- monoclinic zirconium dioxide, F_i–Al_Zr center, charge -1, spin 1/2, about C1 symmetry, nucleus: O with 3 Zr at 2.06 to 2.15 Å, 2.49 Å from the atom with the most spin: r2SCAN on HSE06 geometries (remark: this charge is never the stable one) ¹⁷O C_Q -0.89 MHz, spin density integrated over the atom's Voronoi cell 0.041 electrons
- monoclinic hafnia, Li_i–Ca_Hf center, charge 0, spin 1/2, about C1 symmetry, nucleus: O with 2 Hf at 2.07 to 2.12 Å, 1 O at 2.29 Å and 1 Ca at 2.36 Å, with the most spin: r2SCAN on HSE06 geometries (remark: this charge is never the stable one) ¹⁷O C_Q -8.97 MHz, spin density integrated over the atom's Voronoi cell 0.528 electrons
- zircon-type hafnium silicate, Si_Hf–Al_Si center, charge -2, spin 1/2, about C1 symmetry, nucleus: O with 1 Si at 1.67 Å, 1 Al at 1.75 Å and 1 Hf at 2.22 Å, 1.67 Å from the atom with the most spin: r2SCAN on HSE06 geometries ¹⁷O C_Q -3.45 MHz, spin density integrated over the atom's Voronoi cell 0.049 electrons
- α-quartz germania (P3121), N_O–Al_Ge center, charge +1, spin 1/2, about C1 symmetry, nucleus: O with 1 Al at 1.70 Å and 1 Ge at 1.71 Å, 2.56 Å from the atom with the most spin: r2SCAN on HSE06 geometries ¹⁷O C_Q -5.26 MHz, spin density integrated over the atom's Voronoi cell 0.018 electrons
- antiferrodistortive STO, Mo_Ti, charge +1, spin 1/2, about C1 symmetry, nucleus: O with 1 Mo at 1.94 Å, 1 Ti at 2.02 Å and 2 Sr at 2.72 to 2.76 Å, 1.94 Å from the atom with the most spin: r2SCAN on HSE06 geometries (remark: some of the distortion may be the host's own) ¹⁷O C_Q -1.57 MHz, spin density integrated over the atom's Voronoi cell 0.053 electrons
- sapphire (aluminum oxide), V_O–Ga_Al center, charge +1, spin 1/2, about C1 symmetry, nucleus: O with 3 Al at 1.86 to 1.97 Å and 1 Ga at 1.90 Å, 1.9 Å from the atom with the most spin: r2SCAN on HSE06 geometries (remark: this charge is never the stable one; the sign means little, as η is near 1) ¹⁷O C_Q 2.61 MHz
- HZO (HfZrO4) (Pc), Ga_Hf–F_O center, polar orthorhombic phase, Hf and Zr in alternate (001) planes, charge +1, spin 1/2, on the O site with 2 Hf and 1 Zr at a mean 2.11 Å, about C1 symmetry, nucleus: O with 1 Ga at 2.02 Å, 1 Zr at 2.37 Å and 1 Hf at 2.40 Å, with the most spin: r2SCAN on HSE06 geometries (remark: a lower, rearranged state exists) ¹⁷O C_Q -12.3 MHz, spin density integrated over the atom's Voronoi cell 0.803 electrons
- zircon-type ZrSiO4, V_O–Al_Si center, charge +2, spin 1/2, about C1 symmetry, nucleus: O with 1 Si at 1.62 Å and 2 Zr at 2.18 to 2.28 Å, 2.45 Å from the atom with the most spin: PBEsol on HSE06 geometries (remark: the sign means little, as η is near 1) ¹⁷O C_Q -2.45 MHz
- bixbyite yttria, N_O–Al_Y center, charge 0, spin 1/2, on the Y site with 6 O at a mean 2.28 Å, about C1 symmetry, nucleus: O with 4 Y at 2.22 to 2.31 Å, 4.69 Å from the atom with the most spin: DD-PBE0 on HSE06 geometries (remark: the sign means little, as η is near 1) ¹⁷O C_Q 0.86 MHz